Calculated properties

[PBEsol (partly with r2SCAN force constants) + T-matrix and Boltzmann transport] indium arsenide, Ge atom occupying an In lattice site, q = +1, without phonon-carrier scattering (remark: the same calculation in r2SCAN missed its lab check on dopants that give free carriers; the defect's scattering is probably a little low; the host's gap nearly or wholly closes in this functional): critical defect density nc for a 10% loss of lattice thermal conductivity (LTC) at room temperature = 3.3e+19 per cm³, critical defect density nc for a 50% loss of lattice thermal conductivity (LTC) at room temperature = 7.6e+20 per cm³
[transition-state theory on rev-vdW-DF2//r2SCAN+rVV10] Mo(110) (clean surface), reaction Mo(PhEt)2 → C16H19Mo* + H* (by C-H scission; Mo(PhEt)2 = bis(ethylbenzene)molybdenum) at a full inhibitor layer of pyridine (bound by pyridine → C5H4N* + ½ H2; 4.6 per nm²), less one molecule per cell,, at a gas pressure of 10 Pa, in a 1.54 nm² simulation cell (remark: not checked against measurements; a spectator ligand has slipped on or left its metal; a structure isn't fully relaxed; assumes that the H is carried off; with estimated vibrations): log10 of the net turnover frequency in s⁻¹ at 150 °C, neglecting competing reactions = -13.9, log10 of the net turnover frequency in s⁻¹ at 250 °C, neglecting competing reactions = -11.6, log10 of the net turnover frequency in s⁻¹ at 350 °C, neglecting competing reactions = -10.1
[ωB97M-V/SMD//B3LYP-D4] Ge(OH)3(OGeF(OH)2) → P(O)(OH)2(OGeF(OH)2) step in water (consuming H3PO4 and releasing Ge(OH)4), un-ionized molecules at 1 M in pure water, without explicit solvation (remark: checked against only a few measurements): Gibbs free energy of reaction at 25 °C = 3.2 kJ mol⁻¹, electronic energy of reaction = 3.2 kJ mol⁻¹
[r2SCAN+rVV10//rev-vdW-DF2] Cl loss from SiCl2N(C(CH3)(NCH3))(CH3)* to give SiClN(C(CH3)(NCH3))(CH3)* + Cl* on the Ru/Si-terminated (110) facet of RuSi (CsCl prototype) (remark: the same calculation in rev-vdW-DF2 missed its lab check): activation energy from the adsorbed reactant = 0.78 eV